Computed values

(010)-oriented HfTiSe4 surface (Pc, #7), thickness t = 19.4 Å by HSEsol => electron affinity 5.3 eV